We ran harmonic transition-state theory on rev-vdW-DF2 on cleavage of chlorine from surface-bound SiBrCl2, with SiBrCl and Cl both staying adsorbed, on TaSi2(10-12) terminated by silicon (remark: this method missed its lab check on barriers) and found that its log10 kf(200 °C) in s⁻¹ is 11.1, its log10 kf(300 °C) in s⁻¹ is 11.4, its log10 kf(400 °C) in s⁻¹ is 11.6 and its common logarithm of the rate constant of the back reaction in s⁻¹ per site, at 300 °C and unit coverages is 10.0.

When the reaction Ir(MeCp)(chd)* → Ir(chd)* + (MeCp)* on Ir(111) precovered with 1.2 (MeCp) per nm² (1.61 nm² cell, chd: 1,3-cyclohexadiene) is calculated with harmonic transition-state theory on RPBE//rev-vdW-DF2 (remark: the path may rise further; only an estimate, as no saddle converged; may be too fast, as any rise to the separated fragments isn't counted; the reactant is unbound in this method, so this means little), the log10 kf(200 °C) in s⁻¹ is -11.4, the log10 kf(300 °C) in s⁻¹ is -7.5 and the log10 kf(400 °C) in s⁻¹ is -4.8.

We ran harmonic transition-state theory on RPBE//rev-vdW-DF2 on the reaction Rh(CH2CHCH2)3* + O* → Rh(CH2CHCH2)2(CH2CHCH)* + OH* on the Rh(111) surface (remark: a lower path, on which other bonds change too, may exist) and found that its log10 k_fwd (s⁻¹ per site, unit coverages) at 200 °C is 4.3, its log10 k_fwd (s⁻¹ per site, unit coverages) at 300 °C is 5.8, its log10 k_fwd (s⁻¹ per site, unit coverages) at 400 °C is 6.9 and its common logarithm of the rate constant of the back reaction in s⁻¹ per site, at 300 °C and unit coverages is -1.6.

We ran harmonic transition-state theory on r2SCAN+rVV10//rev-vdW-DF2 on Al(N(CH3)2)2I(ad) → Al(N(CH3)2)I(ad) + N(CH3)2(ad) on Al3Sc(111) (Al/Sc-terminated) (remark: the same calculation in rev-vdW-DF2 missed its lab check on barriers) and found that its log10 kf(200 °C) in s⁻¹ is 6.3, its log10 kf(300 °C) in s⁻¹ is 7.5, its log10 kf(400 °C) in s⁻¹ is 8.4, its common logarithm of the rate constant of the back reaction in s⁻¹ per site, at 300 °C and unit coverages is 7.2 and its log10 of the reaction probability per incident gas molecule at 300 °C is 0.0.

When the reaction Mo(CH3)* → Mo* + CH3* on Mo(321) is calculated with harmonic transition-state theory on RPBE//rev-vdW-DF2 (remark: no saddle, as the path falls straight to the products), the log10 kf(200 °C) in s⁻¹ is 12.3, the log10 kf(300 °C) in s⁻¹ is 12.4, the log10 kf(400 °C) in s⁻¹ is 12.4 and the common logarithm of the rate constant of the back reaction in s⁻¹ per site, at 300 °C and unit coverages is 10.0.

When SiH3OC(CH3)(CHC(CH3)(O))_ad → SiH2OC(CH3)(CHC(CH3)(O))_ad + H_ad on RuSi(110) (CsCl prototype, Ru/Si termination) is calculated with harmonic transition-state theory on optB88-vdW//rev-vdW-DF2 (remark: the same calculation in rev-vdW-DF2 missed its lab check on barriers; a lower, chelated state may have been missed; it probably has a faster way to split), the log10 kf(200 °C) in s⁻¹ is 11.1, the log10 kf(300 °C) in s⁻¹ is 11.5 and the log10 kf(400 °C) in s⁻¹ is 11.9.

We ran harmonic transition-state theory on rev-vdW-DF2 on *SiH2F2 → *SiH2F + *F on the Ni/Si-terminated NiSi(111) facet (remark: this method missed its lab check on barriers) and found that its log10 kf(200 °C) in s⁻¹ is 5.2, its log10 kf(300 °C) in s⁻¹ is 6.3, its log10 kf(400 °C) in s⁻¹ is 7.1, its common logarithm of the rate constant of the back reaction in s⁻¹ per site, at 300 °C and unit coverages is -1.6 and its log10 of the reaction probability per incident gas molecule at 300 °C is -6.7.

We ran harmonic transition-state theory on optB88-vdW//rev-vdW-DF2 on the reaction Ru(CH2CHCH2)* + H* → Ru* + CH3CHCH2* on Ru(0001) (remark: the same calculation in rev-vdW-DF2 missed its lab check on barriers; the saddle is only one stage's, and another may be higher; DFT didn't follow the whole path) and found that its log10 k_fwd (s⁻¹ per site, unit coverages) at 200 °C is -0.5, its log10 k_fwd (s⁻¹ per site, unit coverages) at 300 °C is 1.7, its log10 k_fwd (s⁻¹ per site, unit coverages) at 400 °C is 3.3 and its common logarithm of the rate constant of the back reaction in s⁻¹ per site, at 300 °C and unit coverages is 5.9.